First-principles data

hybrid DFT (HSE06) run on Os3As2S4 in P21/c, temperature: 300 finished: lattice thermal conductivity along c at 300 K by the Boltzmann equation in HSE06 = 30.55 W/(m K)